DFT results

pre-reactive complex in the gas-phase reaction of ScCl3 with (CH3)3CNH2 forming Sc((CH3)3CNH)Cl2 and HCl, total electron spin 0
functional: PBE0-D3(BJ)//ωB97X-D3(BJ)
remark: not checked against measurements
enthalpy at 298 K relative to the separated reactants: -174.5 kJ/mol

product complex of the gas-phase protolysis Al(N(CH3)2)3 + CH3OH → Al(N(CH3)2)2(CH3O) + HN(CH3)2, total electron spin 0
functional: PBE0-D3(BJ)//ωB97X-D3(BJ)
remark: not checked against measurements
enthalpy at 298 K relative to the separated reactants: -165.8 kJ/mol

product complex of the gas-phase protolysis Ir(EtCp)(chd) + N2H4 → Ir(NH2NH)(chd) + EtCpH, singlet; EtCpH: 1-ethylcyclopentadiene, chd: 1,3-cyclohexadiene
functional: PBE0-D3(BJ)//ωB97X-D3(BJ)
remark: not checked against measurements
enthalpy at 298 K relative to the separated reactants: 75.7 kJ/mol

product complex of the gas-phase protolysis Ru(EtCp)2 + N2H4 → Ru(NH2NH)(EtCp) + EtCpH, singlet; EtCpH: 1-ethylcyclopentadiene
functional: PW6B95-D3(BJ)//ωB97X-D3(BJ)
remark: not checked against measurements
enthalpy at 298 K relative to the separated reactants: 132.5 kJ/mol